DFT results

Compound & Symmetry & Case & Method & Work function Φ [eV] \\
\hline
CeAl₃(111) surface & Pm3̄m, no. 221 & film 14.9 angstroms in thickness & r²SCAN & 3.42 \\
GaSe & - & tin dopant on a gallium site in a sheet, 1 in every 18 substituted & GGA-PBEsol & 4.07 \\
BaMg₂ & - & slab cut parallel to the (101̄0) plane, ≈11 Å thick, Mg → Cd substitution at the outermost Mg sites & vdW-DF-C09 & 1.38 \\
HfTa2C3 & - & (001) film, about 10 Å thick ({110} on the underlying cubic axes) & WC & 4.35 \\